First-principles data

SrZr2N3 (P-3m1) | r2SCAN+rVV10 | bulk modulus B_0: 193 GPa
CuP2Se (C2/m) | r2SCAN meta-GGA | bulk modulus B_0: 36 GPa
Ca4RuSi (P4/nmm) | DFT (PBEsol) | bulk modulus B_0: 29 GPa
TiW7 (Im-3m) | r2SCAN meta-GGA | bulk modulus B_0: 294 GPa